First-principles data

ωB97M-V/SMD//B3LYP-D4 with no outer waters gives aqueous [VOF(OH)2] (tetrahedral, singlet) a V–F Wiberg bond index of 0.71, a V–oxo bond order (Wiberg) of 2.04 and a Wiberg bond order of the V–hydroxide bond of 1.01. ωB97M-V/SMD//B3LYP-D4 with no outer waters predicts that the aqueous [VO$_{2}$F$_{3}$]²⁻ ion (trigonal bipyramid, spin singlet) has a V–F Wiberg bond index of 0.47 and a V–oxo bond order (Wiberg) of 1.71.